When the aqueous cleavage of the W-O bond of WO2(OH)-OWO2OH (a cluster model of WO3) by H3PO4 (4 further explicit waters, etchant at 1 mol/L, a path on which the metal first binds the new group) is calculated with r²SCAN-D4/SMD//B3LYP-D4 (remark: this method missed its lab check; B3LYP-D4 and ωB97M-V disagree, so the saddle may be misplaced; the metal has fewer neighbors than in many solids, so may react far more easily than its film; the metal may hold too few waters; ωB97M-V's barriers on metals are below measured ones; forms with a further bridge, which can be much lower, were left out), the ΔG‡ at 25 °C (maximum rise in G from the reactants or any prior minimum) is 46.7 kJ/mol and the decadic logarithm of the Eyring–Polanyi rate per bond in s⁻¹ at 25 °C with etchant at 1 mol dm⁻³ is 4.6.
We ran ωB97M-V/SMD//B3LYP-D4 on the cleavage of the Sn–O bond by aqueous HF2⁻ in the Sn(OH)F2-OSn(OH)3 cluster model of SnO2 (plus 3 explicit H2O, etchant conc. 1 M, route beginning with attachment of the incoming group to the metal) (remark: this method missed its lab check; the metal has fewer neighbors than in many solids, so may react far more easily than its film; the metal may hold too few waters; ωB97M-V's barriers on metals are below measured ones; forms with a further bridge, which can be much lower, were left out) and found that its ΔG‡ at 25 °C (maximum rise in G from the reactants or any prior minimum) is 78.2 kJ/mol and its decadic logarithm of the Eyring–Polanyi rate per bond in s⁻¹ at 25 °C with etchant at 1 mol dm⁻³ is -0.9.
When the aqueous cleavage of the Si-H bond of Si(SiH3)2F-H (a cluster model of silicon) by water (helped by H3PO4) (3 further explicit waters, etchant at 1 mol/L, associative path) is calculated with ωB97M-V/C-PCM//B3LYP-D4 (remark: this method missed its lab check), the ΔG‡ at 25 °C (maximum rise in G from the reactants or any prior minimum) is 91.0 kJ/mol and the decadic logarithm of the Eyring–Polanyi rate per bond in s⁻¹ at 25 °C with etchant at 1 mol dm⁻³ is -3.2.
We ran ωB97M-V/C-PCM//B3LYP-D4 on In(OH)2(H2O)–NHIn(OH)2(H2O) + H2O (aqueous In–N cleavage, InN cluster model) (hydrolytic cleavage in neat water with 3 additional explicit waters) (remark: this method missed its lab check; the metal has fewer neighbors than in many solids, so may react far more easily than its film; the metal may hold too few waters; ωB97M-V's barriers on metals are below measured ones; forms with a further bridge, which can be much lower, were left out) and found that its ΔG‡ at 25 °C (maximum rise in G from the reactants or any prior minimum) is 55.2 kJ/mol and its log10 of the reaction rate per bond in 1/s from the Eyring equation for pure water at 25 °C is 3.1.
When the NH3-assisted hydrolysis of the Si–H bond in SiH3-H in aqueous solution (3 additional explicit water molecules, 1 M etchant, associative mechanism) is calculated with r²SCAN-D4/SMD//B3LYP-D4 (remark: this method missed its lab check; rough, as its top isn't a saddle), the ΔG‡ at 25 °C (maximum rise in G from the reactants or any prior minimum) is 83.9 kJ/mol and the decadic logarithm of the Eyring–Polanyi rate per bond in s⁻¹ at 25 °C with etchant at 1 mol dm⁻³ is -1.9.
When the oxidation of the Si-H bond of Si(OH)3-H by H2O2 in aqueous HF (+3 explicit H2O, [etchant] = 1 mol/L, preassociated, alternative to the lowest path, stepwise oxidation) is calculated with PBE0-D3(BJ)/SMD//B3LYP-D4 (remark: this method missed its lab check; a structure keeps a stray imaginary mode), the ΔG‡ at 25 °C (maximum rise in G from the reactants or any prior minimum) is 98.1 kJ/mol.
When rupture of the Si-O bond between SiF3 and OAl(OH)3 in the monoanionic Al silicate cluster by H3PO4 in water (3 additional explicit water molecules, 1 M etchant, associative mechanism) is calculated with LC-ωPBE-D3(BJ)/SMD//B3LYP-D4 (remark: this method missed its lab check; the metal has fewer neighbors than in many solids, so may react far more easily than its film; the metal may hold too few waters; forms with a further bridge, which can be much lower, were left out), the ΔG‡ at 25 °C (maximum rise in G from the reactants or any prior minimum) is 38.0 kJ/mol and the decadic logarithm of the Eyring–Polanyi rate per bond in s⁻¹ at 25 °C with etchant at 1 mol dm⁻³ is 6.1.
We ran ωB97M-V/SMD//B3LYP-D4 on the cleavage of the Ta–O bond by aqueous HF2⁻ in the TaO(OH)2-OTaO(OH)2 cluster model of Ta2O5 (plus 4 explicit H2O, etchant conc. 1 M, route beginning with attachment of the incoming group to the metal) (remark: this method missed its lab check; the metal has fewer neighbors than in many solids, so may react far more easily than its film; the metal may hold too few waters; ωB97M-V's barriers on metals are below measured ones; forms with a further bridge, which can be much lower, were left out) and found that its ΔG‡ at 25 °C (maximum rise in G from the reactants or any prior minimum) is 60.0 kJ/mol and its decadic logarithm of the Eyring–Polanyi rate per bond in s⁻¹ at 25 °C with etchant at 1 mol dm⁻³ is 2.3.
We ran ωB97M-V/SMD//B3LYP-D4 on the oxidation of the Ge–Si linkage in the SiGe model compound Ge(OH)2F–SiH3 with AcOOH in H2O (explicit solvation by 3 extra waters, 1 molar etchant, oxidation in more than one elementary step) (remark: this method missed its lab check; ωB97M-V's barriers for Ge and SiGe are far above those from measured etch rates) and found that its ΔG‡ at 25 °C (maximum rise in G from the reactants or any prior minimum) is 66.8 kJ/mol, its decadic logarithm of the Eyring–Polanyi rate per bond in s⁻¹ at 25 °C with etchant at 1 mol dm⁻³ is 1.1 and its dilute-limit log k at 25 °C (k = second-order Eyring rate constant per bond in M⁻¹ s⁻¹) is 1.1.
We ran ωB97M-V/C-PCM//B3LYP-D4 on the aqueous cleavage of the Si-O bond of Si(OH)-O at a corner of the cube Si8O12, whose other corners bear H (a cluster model of SiO2) by HF (3 further explicit waters, etchant at 1 mol/L, associative path) (remark: this method missed its lab check) and found that its ΔG‡ at 25 °C (maximum rise in G from the reactants or any prior minimum) is 76.7 kJ/mol and its decadic logarithm of the Eyring–Polanyi rate per bond in s⁻¹ at 25 °C with etchant at 1 mol dm⁻³ is -0.6.
When aqueous Si-O scission with the H3PO4/H3O⁺ pair as the etchant (Si(OSiH3)2(OH)-OH cluster for SiO2) (associative mechanism, not the lowest pathway located, 3 additional explicit waters, preformed etchant complex at 1 mol/L) is calculated with ωB97M-V/C-PCM//B3LYP-D4 (remark: this method missed its lab check), the ΔG‡ at 25 °C (maximum rise in G from the reactants or any prior minimum) is 74.2 kJ/mol.
When the rupture of the Si–N linkage of Si(NHSiH3)(NH2)2-NH2, a molecular model of silicon nitride, by HF together with H3PO4 in aqueous medium (associative mechanism, not the lowest pathway located, 3 additional explicit waters, preformed etchant complex at 1 mol/L) is calculated with ωB97M-V/SMD//B3LYP-D4 (remark: this method missed its lab check; ωB97M-V's Si-N barriers are far below those from measured etch rates), the ΔG‡ at 25 °C (maximum rise in G from the reactants or any prior minimum) is 71.1 kJ/mol.